With RPBE//rev-vdW-DF2, we obtain for the surface reaction HCOOH(ads) → COOH(ads) + H(ads) on Cp-covered Rh(211) (1.7 Cp nm⁻²) (1.78 nm² surface supercell) (remark: the barrier may be too high, as the path starts above the reactants' lowest state; the layer rearranges into a higher form than its reference, and a lower one may exist; the search may have missed a lower arrangement of the layer; the saddle is mainly another motion than the bond's breaking) an intrinsic activation energy of the surface step, from the adsorbed reactant of 0.73 eV and a reverse barrier referenced to the products adsorbed separately of 1.51 eV.
Calculations on an In atom (bonded to 5 O at 2.10 to 2.30 Å) in a-InGaO (In:Ga = 1:1) (defect-free, melt-quenched sample 5) with HSE06 on r²SCAN geometries (remark: such values missed their lab check, which had only other elements; a learned potential made the glass) yield a quadrupole coupling constant C_Q of ¹¹⁵In of 160 MHz.
Calculations on low-density amorphous InGaZnO4 (5.53 g/cm³) with one O atom replaced by Cl (in place of an O atom that was bonded to four In atoms at 2.14, 2.18, 2.25 and 2.26 Å) with HISS (remark: a learned potential made the glass; not checked against measurements; one site in one model; one of its charges may have a lower form; the ion has left its site, so it's more like an interstitial near a neutral vacancy) yield a (+/-) level's depth below the conduction band minimum of -0.42 eV.
With DD-PBE0 on HSE06 geometries, we obtain for the Zr_Al–S_N center in AlN (charge +1, spin 1/2, about Cs symmetry, nucleus: N with 4 Al at 1.96 to 1.98 Å and 1 Zr at 2.42 Å, 2.42 Å from the atom with the most spin) an isotropic hyperfine parameter A_iso of ¹⁴N of -1.08 MHz, a dipolar hyperfine coupling T of ¹⁴N (A∥ = A_iso + 2T) of 1.17 MHz, a quadrupolar coupling constant C_Q for nitrogen-14 of -0.39 MHz and a ∫(ρ↑ − ρ↓) dV over the atom's Voronoi cell of 0.032 electrons.
With HSE06 hybrid DFT, we obtain for interstitial Na near the interface of HfO2/SiO2 on Si(001) (model 2) (2.8 Å into the amorphous SiO2 from interface 3, the second interface of SiO2 with HfO2, bonded to 2 O at charge +1) (remark: one site in one model; shallow levels aren't counted) a charge state stable for all Fermi levels in the Si band gap of 1 e.
With PBE0-D3(BJ)/SMD//B3LYP-D4 with 12 explicit outer waters, we obtain for the aqueous equilibrium [VO(H2O)5]²⁺ + C2H6O7P2²⁻ ⇌ [VO(C2H6O7P2)(H2O)3] + 2 H2O (ligand, in any protonation state: 1-hydroxyethane-1,1-diphosphonate) (remark: the same calculation in ωB97M-V/SMD missed its lab check; the method's mean absolute error on like measurements is 3.3 log units; a structure keeps a stray imaginary mode) a log10 of the stability constant at 25 °C of 10.0.
With PBE0-D3(BJ)/SMD//B3LYP-D4, we obtain for NH3-facilitated water attack on cluster-modeled SiGe (SiH2(OH)-GeH3) with Si-Ge bond rupture in an aqueous medium (1 M etchant, 3 more waters treated explicitly, associative channel) (remark: this method missed its lab check) a ΔG(separated reactants → product complex) at 25 °C of -52.3 kJ mol⁻¹.
With r2SCAN meta-GGA, we obtain for cleavage through a sheet of B on N sites in the (100) plane of TiN [Fm-3m] (2.79 B per nm² or 1 per 4 primitive cells of the plane, neutral cell, cut between atomic planes 2.12 Å apart, with Ti and N outermost on both sides, with B on the relaxed surface after cleaving) a vacuum work function (of the face with B) of 3.43 eV.
Calculations on Hf-O bond breaking in the cluster Hf(OH)3-OY(OH)2(H2O), modelling doped or mixed HfO2, by HF2⁻ in aqueous solution (3 extra explicit H2O, [etchant] = 1 M, incoming ligand coordinates to the metal first) with r²SCAN-D4/SMD//B3LYP-D4 (remark: this method missed its lab check; the change with temperature is unreliable; the metal has fewer neighbors than in many solids, so may react far more easily than its film; the metal may hold too few waters; ωB97M-V's barriers on metals are below measured ones; forms with a further bridge, which can be much lower, were left out) yield a log10 of the pseudo-first-order Eyring rate constant per bond in s⁻¹ at 80 °C and 1 mol/L etchant of 3.2.
With RPBE on r²SCAN+rVV10 geometries, we obtain for (0001)-oriented wurtzite Al0.67Sc0.33N between short-circuited titanium-terminated TiN(111) electrodes (8 cation planes thick, ordered alloy with zigzag chains of the rarer cation, rock-salt TiN strained to fit the film, abrupt single-domain model, with Sc in place of all the outermost cations at its top interface, at the top electrode) (remark: the same calculation in r2SCAN+rVV10 missed its lab check; the electrode is strained by up to 5.6%; carriers spilled into the film in r2SCAN+rVV10, so barriers and fields reflect a pinned band edge, not the interface; includes any change in the interface's bonding) an electron barrier with polarization pointing away from the electrode minus that with it pointing toward the electrode of -1.85 eV.
With rev-vdW-DF2//r²SCAN+rVV10, we obtain for the reaction Si2Cl6(g) + H* → SiCl3* + SiHCl3(g) (exchange with a surface group; the two bonds swap partners) at a surface Ge atom on H-passivated Ge(111) (surface cell area 1.25 nm²) (remark: not checked against measurements) a reactant adsorption energy (negative if bound) of -0.32 eV, a reaction energy from separated reactants to separated products of -0.59 eV, an energy change from separated reactants to products still adsorbed on the surface of -0.88 eV and a desorption energy of the gaseous product of 0.29 eV.
With r²SCAN+rVV10, we obtain for a single W adatom on bare IrO2(110) (unreacted with the surface) (remark: this method missed its lab check; may include a change of the surface itself; rests on an intact structure that is metastable against reacting with the surface; the thin slab distorts) an energy gain on adsorption of an isolated atom, E(slab) + E(free atom) − E(adatom/slab) of 6.88 eV.
Calculations on an N atom (in C9H17N2Zr; bonded to 2 C and Zr; one of 2 alike) of the adsorbed product of the step Si-H* + ZrCp(NMe2)3 → Si-Zr(C5H5)(NMe2)2* + HNMe2 on hydrogen-passivated Si0.5Ge0.5(100)-2×1 surface (one H on each dimer atom) (coverage 0.82 × 10¹⁴ cm⁻²) with r²SCAN+rVV10 (remark: one random arrangement of the alloy; the product may have lower forms) yield a d(N–C) of 1.45 angstrom, a d(N–Zr) of 2.04 angstrom and a z coordinate relative to the highest non-hydrogen atom of the slab without adsorbate of 3.3 angstrom.
Calculations on a single Cu adatom at a type-A step edge (square microfacet) of Hf(0001) with r²SCAN+rVV10 (remark: this method missed its lab check on metal adatoms; the program warned about an electronic state; the slab's magnetism may be an artefact) yield an adatom adsorption energy at the lower step edge, referenced to the isolated atom (negative if bound) of -4.549 eV.
With r²SCAN ΔSCF on r²SCAN+rVV10 geometries, we obtain for a Hf atom (in a molecule with no bond to the surface; bonded to O and 11 C) of intact adsorbed Hf(MeCp)2Me(OMe) on β-Si3N4 (0001) with surface densities of 6.0 nm⁻² for NH2 and 6.0 nm⁻² for NH (coverage 0.67 × 10¹⁴ cm⁻²) (remark: its lab check passed, but had no case like this; its calibration, in a metal, may not carry over; less sure for a transition metal in a compound) an E_B(Hf 4f7/2) (adsorbate-free surface E_vac = 0, calibrated to one experimental line) of 19.88 eV.
With PBEsol on rescaled r²SCAN geometries, we obtain for the C–vacancy complex in W [Pm-3n] (lowest-energy W site, C with 6 W neighbours, energy includes creating the vacancy, C sourced from CH4 with H2 released) (remark: not checked against measurements) a heat of solution without zero-point correction of 5.01 eV and a solution energy including r2SCAN zero-point energy of 4.43 eV.
Calculations on gaseous Pt(OH)(Me-amd) (name: (N,N'-dimethylacetamidinato)(hydroxo)platinum) with binary-encounter-Bethe (BEB) theory on G0W0 levels//ωB97X-D3(BJ) (remark: not checked against measurements) yield a total electron impact ionisation cross-section at 8 eV of 0.0308 Å², a total electron impact ionisation cross-section at 10 eV of 1.03 Å², a total electron impact ionisation cross-section at 12 eV of 2.52 Å², a total electron impact ionisation cross-section at 15 eV of 5.18 Å², a total electron impact ionisation cross-section at 20 eV of 10.5 Å² and a total electron impact ionisation cross-section at 30 eV of 18.1 Å².
With ωB97X-D3(BJ), we obtain for the gas-phase protonolysis TS for WOCl4 + PH3 → WO(PH2)Cl3 + HCl (on the S = 0 spin surface) a bond-forming H···Cl distance of 1.55 angstrom and a MBO(H···Cl) for the bond being formed of 0.47.
Calculations on the gas-phase protolysis Sc(Me-amd)Cp2 + HCOOH → Sc(HCOO)Cp2 + HMe-amd (HMe-amd: N,N'-dimethylacetamidine, Me-amd: N,N'-dimethylacetamidinate) with PW6B95-D3(BJ)//ωB97X-D3(BJ) (remark: the same calculation in ωB97M-V missed its lab check on transition metals' reaction enthalpies) yield a molar reaction enthalpy Δ_rH at T = 298 K of -49.0 kJ mol⁻¹.
Calculations on an excess Re atom in non-crystalline Ni50Zr50 (initially placed in the largest voids and relaxed, averaged over sites) with r2SCAN meta-GGA (remark: a learned potential made the glass) yield an atoms-in-molecules (AIM) charge on Re at the saddle of the easiest diffusion jump of -1.34 e, an atoms-in-molecules (AIM) volume of Re at the saddle of the easiest diffusion jump of 23.2 Å³, a Re magnetic moment at the saddle point of the easiest hop of 0 μB and a d_NN(Re) at the saddle point of the lowest-barrier hop of 2.42 angstrom.
With r2SCAN meta-GGA, we obtain for an O atom (bonded to 2 In, 1 Ga and 1 Zn; 2.77 Å from the defect) at an O vacancy (charge 0; the missing O was bonded to 2 In, 1 Ga and 1 Zn; nearest metals In at 1.9 Å, Ga at 2.2 Å, Zn at 2.4 Å, In at 2.8 Å and Ga at 3.5 Å) in amorphous In-Ga-Zn oxide (In:Ga:Zn = 2:3:1) (remark: not checked against measurements; a learned potential made the glass; with the core hole its sign may differ) an O 1s XPS binding energy shift (initial-state approximation) referenced to the mean of all O sites in the defect-free film of 0.53 eV and an O 1s binding energy shift without final-state effects, relative to the same atom in the absence of the defect of 0.34 eV.
Calculations on an In atom (bonded to 5 O; 3.34 Å from the defect) at interstitial H (charge -1; as H on metal; nearest metals Zn at 1.7 Å, Ga at 1.8 Å, In at 2.6 Å, Ga at 3.0 Å and Zn at 3.0 Å) in non-crystalline In–Ga–Zn oxide with [In]:[Ga]:[Zn] = 2:1:3 with r2SCAN meta-GGA (remark: such values missed their lab check, which had only other elements; a learned potential made the glass; usually not the lowest form at this charge) yield a quadrupole coupling constant C_Q of ¹¹⁵In of 221 MHz and an electric-field-gradient (EFG) asymmetry η of 0.72.
With DFT (PBEsol), we obtain for the band of the O-H stretch of OH bonded to Si (8 modes per cell) at the reacting site before the step O-H* + HfCl4 → O-HfCl3* + HCl on OH–Si(111) with one OH on every atop site (1.2 nm² supercell) (remark: not checked against measurements; an idealized termination) a per-cell infrared absorption intensity for light polarized normal to the surface of 120 km/mol.
With HSE06 ΔSCF on r²SCAN+rVV10 geometries, we obtain for a C atom (bonded to H and 2 C, and to N of the surface) of intact adsorbed RuCp2 on bare GaN(10-10) (coverage 1.01 per nm²) (remark: not checked against measurements; partly dissociated, with a bond stretched by over 18%) a core-level C 1s binding-energy shift (relative to C bonded to H, 2 C and Ru in gaseous RuCp2) of 0.45 eV.
Calculations on a near-interface C_Si defect in SiO2/4H-SiC(1-100) (4H-SiC region, 2.1 Å from interface no. 2, 4 C in the site's first coordination shell) with r2SCAN meta-GGA (remark: one site in one model; shallow levels aren't counted) yield a stable charge state across the 4H-SiC band gap of 0.00 e.
Calculations on the reaction HfH3* + F* + SiH4(g) → HfH4* + SiH3F(g) at a top Hf atom (originally bonded to 6 F; already out on the surface, 6.3 Å from its lattice site) on fluorinated monoclinic HfO2(-111), with 18.3 F per nm² (in a rebuilt form of the surface, 1.31 nm² cell) with rev-vdW-DF2//r²SCAN+rVV10 (remark: not checked against measurements; includes a rearrangement of the surface; the last uptake includes an O atom's return to its site; the surface has many rebuilt forms, and lower ones may exist; the surface is metastable, as it has a lower form) yield a ΔE_uptake of the ligand of 0.80 eV.
With HSE06 ΔSCF on r²SCAN+rVV10 geometries, we obtain for a Si atom (bonded to 2 H and 2 N, and to O of the surface) of intact adsorbed SiH2(NHtBu)2 on bare monoclinic ZrO2(-111) (coverage 0.75 per nm²) (remark: not checked against measurements) a core-level Si 2p3/2 binding-energy shift (relative to Si bonded to 2 H and 2 N in gaseous SiH2(NHtBu)2) of 0.34 eV.
With r²SCAN-D4//rev-vdW-DF2, we obtain for the sublimation Al2(C11H21N3Si2)2(Me)2(s) → Al2(C11H21N3Si2)2(Me)2(g) (C11H21N3Si2 has SMILES C[Si](C)(C)N=c1cccc([N-][Si](C)(C)C)[n-]1) (molecular crystal, space group P21/c, 4 formula units per primitive cell) (remark: the same calculation in rev-vdW-DF2 missed its lab check on differences between like compounds) an electronic sublimation energy (no vibrational corrections) of 139.4 kJ mol⁻¹, a sublimation enthalpy at 298 K, estimated as the static lattice energy magnitude minus 2RT of 134.4 kJ mol⁻¹ and a change in D4 dispersion energy on sublimation (static, gas minus crystal) of 109.0 kJ mol⁻¹.
With r²SCAN+rVV10, we obtain for an O dangling bond (backed by one Al) with added H near the interface of amorphous Al2O3 on monolayer MoS2 (0.3 angstroms inside the Al2O3 (amorphous) from interface 2) (remark: one site in one model; includes a wider rearrangement of the stack; a lower structure may be missing; not checked against measurements) an E_b relative to an isolated H atom (positive if bound), E_F at midgap of monolayer MoS2 of 4.34 eV.
Calculations on Ir(EtCp) adsorbed on Ir(100) with optB88-vdW//rev-vdW-DF2 (remark: the same calculation in rev-vdW-DF2 missed its lab check) yield a ΔE_f (vs. Ir(s), CH4(g), H2(g)) of 4.72 eV.
With LAK with a full core hole on r²SCAN geometries, we obtain for an O atom (neighbours Zn at 1.90 Å (which has 4 O), In at 2.07 Å (5 O), In at 2.11 Å (5 O); 2.89 Å from the defect) at an O vacancy (charge +2; the missing O was bonded to 3 In and 1 Zn; nearest metals Zn at 2.1 Å, In at 2.5 Å, In at 2.6 Å, In at 2.8 Å and Zn at 3.1 Å) in amorphous In-Ga-Zn oxide (In:Ga:Zn = 5:1:3) (1 eV broadening, energy scale calibrated to ZnO's measured peak) (remark: not checked against measurements; a learned potential made the glass; includes a lasting rearrangement of the glass) an O K-edge XAS peak cross-section (1st of 4 peaks) of 0.85 Mb, a σ_peak (O K-edge, 2nd of 4 peaks) of 0.60 Mb, an O K-edge XANES intensity at the top of peak 3 of 4 (as a cross section) of 0.58 Mb and an O K-edge XAS peak cross-section (peak 4 of 4) of 0.47 Mb.
Calculations on gaseous CrCp(CO)(NO) (name: carbonyl(cyclopentadienyl)(nitrosyl)chromium) with ωB97M-V without VV10//ωB97X-D3(BJ) (remark: spin-contaminated) yield a molecular dipole moment of 3.11 D.